When a surface Zn atom (bonded to O and 2 F, and to O of the adsorbate; 0.3 Å below the adsorbate-free surface's top heavy atom) beside intact adsorbed acetylacetone (enol) on ZnO(10-10) (wurtzite), fluorinated, 11.9 F per square nanometre (coverage 0.75 per nm²) is calculated with HSE06 ΔSCF on r2SCAN+rVV10 geometries (remark: its lab check passed, but had no case like this; the surface is metastable, as it has a lower form; its calibration, in a metal, may not carry over; at best metastable, as a reacted form is lower; a bond of the surface opens), the Zn 2p3/2 core-level binding energy (CLBE, from the surface's pre-adsorption vacuum level, aligned to one measured peak) is 1028.74 eV.
When a Zn atom (bonded to 4 O of the surface) of the adsorbed product of the step O-H* + O-ZnEt* → (O)2Zn* + C2H6 (earlier: ZnEt2 binds at O-H and loses Et as C2H6) on hydroxylated (010) surface of β-Ga2O3 with OH densities of 5.8 nm⁻² (terminal) and 5.8 nm⁻² (bridging) (coverage 0.73 per nm²) is calculated with r2SCAN ΔSCF on r2SCAN+rVV10 geometries (remark: its lab check passed, but had no case like this; its calibration, in a metal, may not carry over; the product may have lower forms), the Zn 2p3/2 core-level binding energy (CLBE, from the surface's pre-adsorption vacuum level, aligned to one measured peak) is 1027.03 eV.
We ran HSE06 ΔSCF on r2SCAN+rVV10 geometries on a surface Zn atom (bonded to 4 O; 2.5 Å below the adsorbate-free surface's top heavy atom) beside the adsorbed product of the step O-AlEt2* + H2O → O-AlEt(OH)* + C2H6 (earlier: AlEt3 monomer binds at O-H and loses Et as C2H6) on amorphous InGaZnO4 surface at a coverage of 6.9 OH per nm² (coverage 0.86 per nm²) (remark: its lab check passed, but had no case like this; one small patch, and a learned potential made the glass; the surface is metastable, as it has a lower form; its calibration, in a metal, may not carry over; the product may have lower forms) and found that its Zn 2p3/2 core-level binding energy (CLBE, from the surface's pre-adsorption vacuum level, aligned to one measured peak) is 1026.12 eV.